formula; system; theory; remark; result
low-density a-InGaZnO₄ (ρ = 4.75 g/cm³); "In atom (bonded to 4 O; to 5 O without the defect; 2.16 Å from the defect) at an O vacancy (charge 0; the missing O was bonded to 3 In and 1 Ga; nearest metals In at 1.6 Å, In at 2.2 Å, In at 2.5 Å, Ga at 2.6 Å and Zn at 3.4 Å)"; DFT (r2SCAN); "not checked against measurements; a learned potential made the glass; with the core hole its sign may differ"; "In 1s XPS binding energy shift (initial-state approximation) referenced to the mean of all In sites in the defect-free film 0.07 eV; initial-state In 1s core-level binding energy shift relative to the same atom in the defect-free structure -0.01 eV"
indium gallium oxide (amorphous, 3 In per 1 Ga); "In atom (with a share of the trapped electrons; neighbours O at 2.07, 2.15, 2.16 and 2.19 Å; nearest metal In at 2.87 Å; 2.19 Å from the defect) at an O vacancy (charge 0; the missing O was bonded to 4 In; nearest metals In at 1.8 Å, In at 2.2 Å, In at 2.3 Å, In at 2.4 Å and Ga at 3.6 Å)"; DFT (r2SCAN); "not checked against measurements; a learned potential made the glass; with the core hole its sign may differ"; "In 1s XPS binding energy shift (initial-state approximation) referenced to the mean of all In sites in the defect-free film 0.26 eV; initial-state In 1s core-level binding energy shift relative to the same atom in the defect-free structure 0.16 eV"
amorphous InGaZnO_x (In/Ga/Zn molar ratio 3/1/2); "In atom (with a share of the trapped electrons; neighbours O at 2.11, 2.15, 2.16, 2.28 and 2.41 Å; nearest metal In at 2.98 Å; 2.26 Å from the defect) at an O vacancy holding one H (charge -1; as H on metal; the missing O was bonded to 4 In; nearest metals In at 1.9 Å, In at 2.0 Å, In at 2.3 Å, In at 2.3 Å and Ga at 3.5 Å)"; DFT (r2SCAN); "not checked against measurements; a learned potential made the glass; metals trap two of the electrons, and in HSE06 such forms are almost never as stable as charge +1; without the cell's charged background, about 0.2 eV higher per unit of positive charge; with the core hole its sign may differ"; "In 1s XPS binding energy shift (initial-state approximation) referenced to the mean of all In sites in the defect-free film 0.21 eV; initial-state In 1s core-level binding energy shift relative to the same atom in the defect-free structure 0.00 eV"
amorphous InGaZnO_x (In/Ga/Zn molar ratio 3/2/1); "In atom (bonded to 6 O; 3.70 Å from the defect) at an O vacancy (charge 0; the missing O was bonded to 2 In, 1 Ga and 1 Zn; nearest metals Zn at 1.7 Å, Ga at 1.7 Å, In at 2.6 Å, In at 3.0 Å and In at 3.7 Å)"; DFT (r2SCAN); "not checked against measurements; a learned potential made the glass; with the core hole its sign may differ"; "In 1s XPS binding energy shift (initial-state approximation) referenced to the mean of all In sites in the defect-free film -0.23 eV; initial-state In 1s core-level binding energy shift relative to the same atom in the defect-free structure 0.10 eV"
In₂O₃ with an amorphous structure; "In atom (bonded to 6 O; 3.86 Å from the defect) at interstitial H (charge -1; as a hydroxyl; nearest metals In at 2.6 Å, In at 2.7 Å, In at 2.8 Å, In at 2.9 Å and In at 2.9 Å)"; DFT (r2SCAN); "not checked against measurements; a learned potential made the glass; it may ionize in a larger cell; metals trap two of the electrons, and in HSE06 such forms are almost never as stable as charge +1; includes a lasting rearrangement of the glass; without the cell's charged background, about 0.2 eV higher per unit of positive charge; with the core hole its sign may differ"; "In 1s XPS binding energy shift (initial-state approximation) referenced to the mean of all In sites in the defect-free film 0.03 eV; initial-state In 1s core-level binding energy shift relative to the same atom in the defect-free structure 0.01 eV"
amorphous In-Ga-Zn oxide (In:Ga:Zn = 3:1:1); "In atom (bonded to 6 O; 3.74 Å from the defect) at an O vacancy holding one H (charge -1; as H on metal; the missing O was bonded to 3 In; nearest metals In at 1.8 Å, In at 1.9 Å, In at 2.1 Å, Ga at 3.5 Å and In at 3.7 Å)"; DFT (r2SCAN); "not checked against measurements; a learned potential made the glass; it may ionize in a larger cell; metals trap two of the electrons, and in HSE06 such forms are almost never as stable as charge +1; without the cell's charged background, about 0.2 eV higher per unit of positive charge; with the core hole its sign may differ"; "In 1s XPS binding energy shift (initial-state approximation) referenced to the mean of all In sites in the defect-free film 0.01 eV; initial-state In 1s core-level binding energy shift relative to the same atom in the defect-free structure 0.03 eV"
amorphous InGaZnO_x (In/Ga/Zn molar ratio 2/1/1); "In atom (neighbours O at 2.10, 2.11, 2.16, 2.24, 2.24 and 2.42 Å; nearest metal Zn at 3.26 Å), defect-free, quenched sample 6"; DFT (r2SCAN); "not checked against measurements; a learned potential made the glass"; In 1s XPS binding energy shift (initial-state approximation) referenced to the mean of all In sites in the defect-free film -0.37 eV
amorphous InGaZnO_x (In/Ga/Zn molar ratio 2/2/1); "In atom (neighbours O at 2.01, 2.07, 2.12, 2.19 and 2.32 Å; nearest metal In at 3.19 Å), defect-free, quenched sample 7"; DFT (r2SCAN); "not checked against measurements; a learned potential made the glass"; In 1s XPS binding energy shift (initial-state approximation) referenced to the mean of all In sites in the defect-free film 0.20 eV
amorphous InGaZnO_x (In/Ga/Zn molar ratio 4/2/3); "In atom (bonded to 5 O; 3.95 Å from the defect) at an O vacancy (charge +2; the missing O was bonded to 2 In, 1 Ga and 1 Zn; nearest metals In at 2.0 Å, Zn at 2.3 Å, Ga at 2.3 Å, In at 2.7 Å and In at 3.4 Å)"; DFT (r2SCAN); "not checked against measurements; a learned potential made the glass; the structure isn't a minimum in HSE06; without the cell's charged background, about 0.2 eV higher per unit of positive charge; with the core hole its sign may differ"; "In 1s XPS binding energy shift (initial-state approximation) referenced to the mean of all In sites in the defect-free film 0.16 eV; initial-state In 1s core-level binding energy shift relative to the same atom in the defect-free structure 0.04 eV"
amorphous In-Ga-Zn oxide (In:Ga:Zn = 2:1:2); "In atom (bonded to 6 O; 3.75 Å from the defect) at interstitial H (charge -1; as H on metal; nearest metals Zn at 1.6 Å, In at 2.0 Å, Zn at 2.8 Å, Zn at 3.5 Å and Zn at 3.6 Å)"; DFT (r2SCAN); "not checked against measurements; a learned potential made the glass; usually not the lowest form at this charge; without the cell's charged background, about 0.2 eV higher per unit of positive charge; with the core hole its sign may differ"; "In 1s XPS binding energy shift (initial-state approximation) referenced to the mean of all In sites in the defect-free film -0.57 eV; initial-state In 1s core-level binding energy shift relative to the same atom in the defect-free structure 0.03 eV"
amorphous InGaZnO_x (In/Ga/Zn molar ratio 5/1/3); "In atom (with a share of the trapped electrons; neighbours O at 2.11, 2.16, 2.20 and 2.42 Å; nearest metal In at 2.92 Å; 1.77 Å from the defect) at an O vacancy (charge 0; the missing O was bonded to 3 In and 1 Zn; nearest metals In at 1.7 Å, In at 1.8 Å, In at 2.7 Å, Zn at 2.7 Å and In at 3.6 Å)"; DFT (r2SCAN); "not checked against measurements; a learned potential made the glass; with the core hole its sign may differ"; "In 1s XPS binding energy shift (initial-state approximation) referenced to the mean of all In sites in the defect-free film 0.35 eV; initial-state In 1s core-level binding energy shift relative to the same atom in the defect-free structure 0.24 eV"
amorphous InGaZnO_x (In/Ga/Zn molar ratio 2/3/1); "In atom (bonded to 6 O; 3.90 Å from the defect) at interstitial H (charge -1; as H on metal; nearest metals In at 1.8 Å, In at 2.1 Å, Ga at 2.9 Å, In at 3.0 Å and Ga at 3.4 Å)"; DFT (r2SCAN); "not checked against measurements; a learned potential made the glass; usually not the lowest form at this charge; without the cell's charged background, about 0.2 eV higher per unit of positive charge; with the core hole its sign may differ"; "In 1s XPS binding energy shift (initial-state approximation) referenced to the mean of all In sites in the defect-free film -1.10 eV; initial-state In 1s core-level binding energy shift relative to the same atom in the defect-free structure -0.63 eV"
indium zinc oxide (amorphous, 5 In per 1 Zn); "In atom (bonded to 6 O; 3.88 Å from the defect) at an O vacancy (charge 0; the missing O was bonded to 4 In; nearest metals In at 2.1 Å, In at 2.2 Å, In at 2.6 Å, In at 2.7 Å and Zn at 3.3 Å)"; DFT (r2SCAN); "not checked against measurements; a learned potential made the glass; the structure isn't a minimum in HSE06; with the core hole its sign may differ"; "In 1s XPS binding energy shift (initial-state approximation) referenced to the mean of all In sites in the defect-free film 0.10 eV; initial-state In 1s core-level binding energy shift relative to the same atom in the defect-free structure 0.17 eV"